First-principles data

| Compound | Functional | Remark | Result |
|---|---|---|---|
| PtSe₂(0001)/tetragonal PbTiO₃(100) interface | r2SCAN+rVV10 | this method failed a lab check: work of separation | work of separation 0.41 J/m^2 |
| Cu₆Sn₅(100)/ZnSe(110) interface | r2SCAN+rVV10 | this method failed a lab check: work of separation | work of separation 0.65 J/m^2 |
| SiSe₂(100)/Ge₂Sb₂Te₅(0001) interface | r2SCAN+rVV10 | - | work of separation 0.15 J/m^2; shortest interatomic distance across the interface 3.71 Å; interface dipole -0.08 eV |
| InGaSb₂(100) [zincblende (110)]/CaPdF₆(01-12) interface | r2SCAN+rVV10 | - | work of separation 1.61 J/m^2; shortest interatomic distance across the interface 1.95 Å; interface dipole -2.06 eV |
| NiSi₂(111)/NdPO₄(010) interface | r2SCAN+rVV10 | this method failed a lab check: work of separation | work of separation 0.60 J/m^2 |
| C2/c LaNbO4(110) on Pnnm RuSb2(010) | r2SCAN+rVV10 | - | work of separation 0.39 J/m^2; shortest interatomic distance across the interface 2.91 Å; interface dipole -0.71 eV |
| Al(001)/WC-terminated W₂C(110) (ζ-Fe2N type) interface | r2SCAN+rVV10 | this method failed its lab check | work of separation 3.38 J/m^2; work of adhesion Wad (at most 2γ_metal) 2.39 J/m^2; wetting angle θ 0 degrees |
| I-42d ZnSnP2(110) on F-43m CuBr(110) | r2SCAN+rVV10 | - | work of separation 1.09 J/m^2; shortest interatomic distance across the interface 2.17 Å; interface dipole -0.06 eV |